Calculated properties

At the r2SCAN level, LiNiP [P4/nmm] (on the lattice of RhNiP) shows a phonon resistivity ρph perpendicular to c at T = 300 K of 20.00 micro-ohm cm, a phonon-limited resistivity along the c axis at 300 K of 29.51 micro-ohm cm, an e-ph coupling constant of 0.521 and a 300 K electron mean free path of 3.976 nm.

At the PBEsol level, La₂Ir₂Ni [Immm, No. 71] (+1.5% isotropic strain within the (001) plane) shows a density of electronic states g(E) within roughly 0.2 eV on either side of the Fermi level of 0.504 states/eV per atom, an energy difference ΔE with respect to the unstrained lattice of 6.489 meV/atom and a ⟨σ∥⟩ (tension positive) of 3.319 GPa.

According to SevenNet-0 (machine-learned potential), CdTiTeO₆ [P312, No. 149] has a bulk modulus of 105 GPa.

According to QSGW, 1T-SnSe2 [P-3m1] (+0.75% uniaxial strain along [1-100]) has a calculated energy band gap of 1.5 eV. Experiment gives unstrained SnSe2 (CdI2 type (C6), P-3m1) a band gap of 1.0 eV (indirect).

According to r2SCAN+D3(BJ), Zr₃S₄Se₂ [P3m1, No. 156] has a calculated density of 4.368 g cm⁻³, a mean nearest-neighbour (NN) spacing of 2.590 Å, a lattice parameter along the a axis of 3.708 Å, a c-axis length of 17.87 Å and an average of the 6 shortest interatomic distances from the Zr site of 2.605 Å.

According to HSE06, ordered Hf₀.₇₅Zr₀.₂₅O₂ [C2/m, No. 12] has a calculated energy band gap of 5.5 eV.

According to HSE06, GaInAsSb [P3m1] (remark: doubtful: it includes the strain energy of another functional's geometry) has an E_f of -0.3 eV/atom.

At the optB88-vdW level, GeCu [P6₃/mmc, No. 194] (remark: doubtful) shows an average Fermi velocity of 10.21 10⁵ m/s.

According to PBEsol, InPS3Se [P1] (-3% uniaxial strain along [001]) has an energy difference ΔE with respect to the unstrained lattice of 2.541 meV/atom and a uniaxial stress (tension positive) of -1.070 GPa.

At the r2SCAN level, RaMg₂SeS₂ [Immm, No. 71] shows a mh* (harmonic average over directions) of 0.471 m0.

At the r2SCAN level, Mg4ZnAl [I422] shows an E_f of 0.0 eV/atom.

According to DD-r2SCANH, wurtzite-derived Mg₂PN₃ (+1% isotropic strain within the (100) plane) has a calculated smallest valence-to-conduction band gap at the same k-point of 6.801 eV.